First-principles data

Q: What does DFT (r2SCAN) give for Ba5Ni (Cm, No. 8)?
A: The closest Ba–Ni contact distance is 3.03 Å and the shortest Ba–Ba distance is 3.92 Å.

Task: estimate the r2SCAN+rVV10 result for La2AgInSe5 (Cmc2_1, No. 36).
Answer: electric field gradient (EFG) Vzz at silver nuclei -2.66 ×10²¹ V/m², Ag quadrupolar asymmetry parameter ηQ 0.71, electric field gradient (EFG) Vzz at indium nuclei 3.45 ×10²¹ V/m², In quadrupolar asymmetry parameter ηQ 0.60, In quadrupolar coupling magnitude 64.5 MHz and max. NQR freq. (In) 10.4 MHz

Task: estimate the hybrid DFT (HSE06) result for Li2MnCrF6 (P1).
Answer: calculated direct band gap 4.45 eV

Task: estimate the DFT (r2SCAN) result for ordered LaGa0.5Al3.5 (P4mm, No. 99).
Answer: per-atom electron population of the occupied Ga(4p) states 2.3, Ga 4p-band center vs. EF (occupied states) -3.32 eV, per-atom electron population of the occupied Al(3p) states 2.1 and Al 3p-band center vs. EF (occupied states) -3.53 eV

Task: estimate the DFT (r2SCAN) result for Hf3O3N2 (Cm).
Answer: per-atom electron population of the occupied Hf(5d) states 1.8, normalized first moment of the occupied Hf 5d projected density of states about the VBM -3.50 eV, per-atom electron population of the occupied O(2p) states 4.9, normalized first moment of the occupied O 2p projected density of states about the VBM -3.63 eV, per-atom electron population of the occupied N(2p) states 4.2 and normalized first moment of the occupied N 2p projected density of states about the VBM -1.85 eV

Task: estimate the DFT (r2SCAN) result for RbGd3F10 (P6_3mc, No. 186).
Answer: per-atom electron population of the occupied Rb(4p) states 6.0, normalized first moment of the occupied Rb 4p projected density of states about the VBM -6.73 eV, per-atom electron population of the occupied Gd(5d) states 0.9, normalized first moment of the occupied Gd 5d projected density of states about the VBM -2.33 eV, per-atom electron population of the occupied Gd(4f) states 7.0 and normalized first moment of the occupied Gd 4f projected density of states about the VBM -0.61 eV

Task: estimate the DFT (r2SCAN) result for Ti2Mn2Sn (Cmmm, No. 65).
Answer: electric field gradient (EFG) Vzz at titanium nuclei -3.36 ×10²¹ V/m², Ti quadrupolar asymmetry parameter ηQ 0.41, Ti quadrupolar coupling magnitude 20.1 MHz, max. NQR freq. (Ti) 4.23 MHz, electric field gradient (EFG) Vzz at manganese nuclei 3.46 ×10²¹ V/m² and Mn quadrupolar asymmetry parameter ηQ 0.23

Q: What does DFT (r2SCAN) give for Cu13As2 (P-1, No. 2)?
A: The resistivity–mean free path product along the worst axis is 15.7 ×10⁻¹⁶ Ω m².

Task: estimate the r2SCAN+rVV10 result for C16H11N4O3Re (P-1, No. 2).
Answer: E_f -0.2 eV atom⁻¹

Task: estimate the DFT (r2SCAN) result for Ca2Cu4GeSi (P-3m1).
Answer: spectral width of the indefinite-permittivity range 0.27 eV and mean ε2 over 800–2500 nm (interband only, no Drude term) 13

Q: What does DFT (r2SCAN) give for CsLi6BiO6 (R-3m)?
A: The VB1–VB2 splitting is 0.12 eV.

Task: estimate the r2SCAN+rVV10 result for Ba3SiN3 (Cmce, No. 64).
Answer: closest Si–N contact distance 1.75 Å and closest Ba–N contact distance 2.60 Å